Calculated properties

HSE06 run on oxygen vacancy (V_O) close to the interface between amorphous SiO2 and amorphous InGaZnO4 (model 2), depth in a-InGaZnO4 = 0.5 Å, relative to interface 2 (remark: one site in one model; one charge is only metastable; the glass itself may hold the carrier; the defect moves or rebonds away from this site; a lower structure may be missing; this method missed its lab check) finished: transition level above valence band of amorphous InGaZnO4 (+2/0) = 2.97 eV
HSE06 run on magnesium on the gallium site with added hydrogen near the interface of a-Al2O3 on a-InGaZnO4, depth in a-InGaZnO4 = 2.3 Å, relative to interface 1 (remark: one site in one model; a metastable level; includes a wider rearrangement of the stack; involves a charge at which the stack's own anions bond to each other; this method missed its lab check) finished: transition level above valence band of amorphous InGaZnO4 (+2/+1) = 1.92 eV